Calculated properties

bixbyite In2O3 in Ia-3, Sc on In's site, charge +1, spin 1/2, on the In site with 6 O at a mean 2.19 Å, about C1 symmetry, nucleus: In with 6 O at 2.13 to 2.30 Å, 4.87 Å from the atom with the most spin / PBEsol on HSE06 geometries (remark: the isotropic part lacks core polarization) / Fermi contact hyperfine parameter a of ¹¹⁵In -64.2 MHz / anisotropic ¹¹⁵In hyperfine interaction constant b (A∥ = a + 2b) 2.24 MHz